Computed values

amorphous SiO2 surface bearing 4.1 OH groups per nm², triethylaluminium adsorbed, A = 1.45 nm² per cell by transition-state theory on optB88-vdW//r²SCAN+rVV10 (remark: not checked against measurements; one patch of a glass that a learned potential made; the slab has a lower form) -> Arrhenius Ea for molecular desorption at 250 °C 1.14 eV, log10 of the rate constant for non-dissociative desorption in s⁻¹ at 150 °C 6.2, log10 of the rate constant for non-dissociative desorption in s⁻¹ at 250 °C 8.8, log10 of the rate constant for non-dissociative desorption in s⁻¹ at 350 °C 10.6, log10 of the rate constant for non-dissociative desorption in s⁻¹ at 450 °C 11.8